DFT results

compound	space group	method	remark	formation energy [eV/atom]
scandium orthoniobate	C2/c, no. 15	vdW-DF2	doubtful: it includes the strain energy of another functional's geometry	-3.34
V2WSi2	P4/mbm	r2SCAN+SOC	doubtful: it includes the strain energy of another functional's geometry	-0.40
Pb4Sr4S4Te3Se	R3m, no. 160	WC	doubtful: it includes the strain energy of another functional's geometry	-1.32
4H-BaRuO3	P63/mmc	DFT-LDA	doubtful: it includes the strain energy of another functional's geometry	-2.23
AlPtCa	Pbcm, no. 57	MACE-MPA-0 (machine-learned potential)	-	-0.95
indium monobismuthide	P-6m2, no. 187	DFT (PBEsol)	-	0.04
W2Hf2C3Si	P63/mmc, no. 194	r2SCAN meta-GGA	-	-0.36
Rb4FrH5	Immm, no. 71	r2SCAN meta-GGA	-	-0.24